DFT results

ordered In₀.₅Ga₀.₅Sb [Ima2] by HSE06 (remark: doubtful: it includes the strain energy of another functional's geometry) -> relative energy vs. P4̄m2 ordering 3.530 meV atom⁻¹
Cs₂Sn₂Cl₃Br₃ [Pmmm] by PBEsol0 (remark: doubtful: it includes the strain energy of another functional's geometry) -> relative energy vs. P4̄m2 ordering -6.236 meV atom⁻¹